First-principles data

[r²SCAN+rVV10] RuAl (110) surface, no adsorbates, etch step SF6(g) → F (on 1 Al) + SF5 (on 2 Ru), where the SF5 is held only through its F, with no bond from its S to the surface (SF6 breaking its S-F bond), 1.00 nm² slab cell (remark: r2SCAN+rVV10's magnetism here may be an artefact): fluorine-sulfur distance in the transition-state geometry, for the bond that breaks = 1.63 Å, minimum possible magnitude of the TS imaginary frequency = 458 cm^-1
[r²SCAN+rVV10] clean m-ZrO2(-111), etch step SF6(g) → F (on 1 Zr) + F (on 2 Zr) + SF4 (on 1 Zr), where the SF4 is held only through its F, with no bond from its S to the surface (SF6 breaking its S-F bond), 1.33 nm² slab cell (remark: its electronic state is in doubt): fluorine-sulfur distance in the transition-state geometry, for the bond that breaks = 2.15 Å, minimum possible magnitude of the TS imaginary frequency = 119 cm^-1
[r²SCAN+rVV10] clean (110) surface of molybdenum, etch step SF6(g) → 4 F (each on 3 Mo) + SF2 (on 2 Mo) (SF6 breaking its S-F bond), 1.12 nm² slab cell: fluorine-sulfur distance in the transition-state geometry, for the bond that breaks = 1.66 Å, minimum possible magnitude of the TS imaginary frequency = 240 cm^-1